According to DFT (PBEsol), hexagonal Au1 In4 La12 Pd1 [P-62m] (remark: doubtful: the cell and its end members may not have kept one structure) has a formation energy referenced to the P-62m phases of La6PdIn2 and La6AuIn2 of -0.703 meV per atom.